When the Ag3Sn(100) surface (space group #38) (slab: large) is calculated with BEEF-vdW, on RPBE's structures, the adsorption energy of S by BEEF-vdW is -0.38 eV.